[DFT-r2SCAN] (110)-oriented B1 Ba3 N3 surface (P4/mmm, #123): E_surf = 0.4 J/m^2
[DFT-r2SCAN] (031)-oriented Cu1 In1 Pt2 Sn2 Ti3 surface (Imm2, #44): E_surf = 1.6 J/m^2
[DFT-r2SCAN] (110)-oriented intermetallic LaCu4Al surface (Cmmm, #65): E_surf = 1.3 J/m^2
[DFT-r2SCAN] ScReN3 (scandium rhenium nitride) (Cmcm, #63), (132) facet: E_surf = 0.9 J/m^2
[DFT-r2SCAN] (11-22)-oriented Hf1 O6 Sr1 Te1 surface (P312, #149): E_surf = 1.0 J/m^2
[r²SCAN+rVV10] (105)-oriented Ac3 P2 S1 surface (Immm, #71): E_surf = 1.0 J/m^2
[DFT-r2SCAN] NbV3O10 (niobium vanadium oxide) (P21, #4), (011) facet (remark: may be polar): E_surf = 0.6 J/m^2
[DFT-r2SCAN] Ag3As2O7 (Pnma), (001) surface: E_surf = 0.4 J/m^2
[r²SCAN+rVV10] TlInCl2 (thallium indium chloride) (P4mm, #99), (210) facet (remark: perhaps lowered by a distortion): E_surf = 0.3 J/m^2
[DFT-r2SCAN] (001)-oriented Li6 O2 Te1 surface (Pnma, #62): E_surf = 0.7 J/m^2
[DFT-r2SCAN] Nb6O (niobium oxide) (Fddd, #70), (011) facet: E_surf = 2.6 J/m^2
[DFT-r2SCAN] Y3AuO6 (yttrium gold oxide) (C2/m, #12), (111) facet: E_surf = 0.9 J/m^2
[DFT-r2SCAN] CaLa2SnO6 (calcium lanthanum tin oxide) (R-3, #148), (0001) facet: E_surf = 1.2 J/m^2
[DFT-r2SCAN] Mn4AlB4 (manganese aluminum boride) (Immm, #71), (010) facet: E_surf = 1.9 J/m^2
[DFT-r2SCAN] Ca7Cu8NiO16 (Pmm2), (011) surface (remark: may be polar): E_surf = 1.1 J/m^2
[DFT-r2SCAN] (100)-oriented Ge1 Os1 Ru3 Si3 surface (P21, #4): E_surf = 2.0 J/m^2
[DFT-r2SCAN] (1-10)-oriented B1 Co16 P8 Si7 surface (P1, #1), spin polarization neglected: E_surf = 2.2 J/m^2
[DFT-r2SCAN] (001)-oriented inverse spinel MgAl2O4 surface (P4122, #91): E_surf = 1.8 J/m^2; vs experiment: MgAl2O4 (spinel, Fd-3m): mean surface energy = 1.8 J/m² (surface enthalpy, derived indirectly, oxide melt solution calorimetry)
[DFT-r2SCAN] MnPt (Pnma), (001) surface: E_surf = 1.9 J/m^2
[DFT-r2SCAN] Ru7Nb9O32 (Fmm2), (010) surface: E_surf = 1.1 J/m^2
[r²SCAN+rVV10] (311)-oriented intermetallic Ti2VW surface (Fm-3m, #225): E_surf = 2.7 J/m^2
[DFT-r2SCAN] Tl2Cd23Be5S30 (P1), (01-1) surface (remark: may be polar): E_surf = 0.6 J/m^2
[DFT-r2SCAN] NaY2BiS2 (P-3m1), (01-12) surface: E_surf = 0.5 J/m^2
[r²SCAN+rVV10] (10-11)-oriented Gd1 Hg8 P1 S7 Se8 Zn7 surface (R3m, #160) (remark: perhaps lowered by a distortion): E_surf = 0.5 J/m^2
[DFT-r2SCAN] Ga2TiO5 (gallium titanium oxide) (P21/c, #14), (10-4) facet: E_surf = 1.0 J/m^2
[DFT-r2SCAN] (10-13)-oriented intermetallic Mg2PtIn surface (P63/mmc, #194): E_surf = 1.0 J/m^2
[DFT-r2SCAN] Pb4Zr3TiO12 (lead zirconium titanium oxide) (Pm, #6), (021) facet: E_surf = 1.0 J/m^2
[DFT-r2SCAN] W3Al (P4/mmm), (102) surface: E_surf = 2.7 J/m^2
[DFT-r2SCAN] (11-20)-oriented intermetallic Lu2IrAl3 surface (P63/mmc, #194): E_surf = 1.6 J/m^2
[DFT-r2SCAN] ScTi5N3 (scandium titanium nitride) (Pmn21, #31), (211) facet: E_surf = 2.4 J/m^2
[DFT-r2SCAN] Sr3Ca3RhPd2 (Pnma), (001) surface: E_surf = 0.6 J/m^2
[DFT-r2SCAN] Ni5B3 (nickel boride) (I4/mcm, #140), (112) facet, spin polarization neglected: E_surf = 2.3 J/m^2